Simulation summary

## RuInO$_{4}$ in P2$_{1}$/c, no. 14
DFT-r2SCAN results
average DOS within approximately ±0.4 eV of the Fermi level: 0.216 states/eV per atom
spin polarisation of the electronic states near the Fermi level: 49.82 %
maximum local spin moment: 1.944 Bohr magnetons

## Ni$_{2}$AuCuSn$_{4}$ in P$\bar{3}$1m, no. 162
DFT-HSE06 results
average DOS within approximately ±0.4 eV of the Fermi level: 0.330 states/eV per atom

## CrFeB$_{4}$ in P6/mmm, no. 191
r2SCAN+SOC results
average DOS within approximately ±0.4 eV of the Fermi level: 0.408 states/eV per atom
maximum local spin moment: 2.132 Bohr magnetons
largest absolute orbital contribution to an atom's magnetic moment: 0.039 Bohr magnetons

## Nb$_{2}$MoIrO$_{8}$ in Imm2, no. 44
DFT-PBEsol results
average DOS within approximately ±0.4 eV of the Fermi level: 0.307 states/eV per atom
spin polarisation of the electronic states near the Fermi level: 19.63 %
maximum local spin moment: 0.600 Bohr magnetons

## Pd$_{2}$AgCu$_{3}$ in I4/mmm, no. 139
AM05 results
average DOS within approximately ±0.4 eV of the Fermi level: 0.312 states/eV per atom

## Ir$_{8}$Ni$_{3}$ in C2/m, no. 12, +1.5% uniaxial strain along [001]
DFT-PBEsol results
average DOS within approximately ±0.4 eV of the Fermi level: 1.196 states/eV per atom
E(ε) − E(0): 3.107 meV/atom
uniaxial normal stress (compression negative): 5.138 GPa

## NbVS$_{2}$Se$_{2}$ in P$\bar{3}$m1, no. 164, spins ferromagnetic
DFT-PBEsol results
average DOS within approximately ±0.4 eV of the Fermi level: 0.597 states/eV per atom
spin polarisation of the electronic states near the Fermi level: 13.93 %
maximum local spin moment: 1.064 Bohr magnetons

## MoAsP in Pca2$_{1}$, no. 29
DFT-PBEsol results
average DOS within approximately ±0.4 eV of the Fermi level: 0.244 states/eV per atom

## URh2Si2 in I4/mmm, +3.6% biaxial strain in the (110) plane
DFT-PBEsol results
average DOS within approximately ±0.4 eV of the Fermi level: 1.559 states/eV per atom
maximum local spin moment: 1.843 Bohr magnetons
E(ε) − E(0): 50.99 meV/atom
mean in-plane stress (negative in compression): 12.97 GPa
experiment: unstrained URh2Si2 (ThCr2Si2 type, I4/mmm): ordered moment = 2 μB (for U)

## MnRu$_{4}$Pb$_{3}$ in I4/mmm, no. 139, +0.8% biaxial strain in the (001) plane
DFT-r2SCAN results
average DOS within approximately ±0.4 eV of the Fermi level: 0.636 states/eV per atom
maximum local spin moment: 4.090 Bohr magnetons
E(ε) − E(0): 1.844 meV/atom
mean in-plane stress (negative in compression): 2.204 GPa

## Fe$_{2}$ZnAl in I4/mmm, no. 139, spins alternating (110) planes
DFT-HSE06 results
average DOS within approximately ±0.4 eV of the Fermi level: 0.461 states/eV per atom
spin polarisation of the electronic states near the Fermi level: 31.05 %
maximum local spin moment: 3.147 Bohr magnetons

## Mo$_{2}$VSnSe$_{8}$ in P3m1, no. 156
r2SCAN+rVV10 results
average DOS within approximately ±0.4 eV of the Fermi level: 0.531 states/eV per atom
spin polarisation of the electronic states near the Fermi level: 26.93 %
maximum local spin moment: 1.446 Bohr magnetons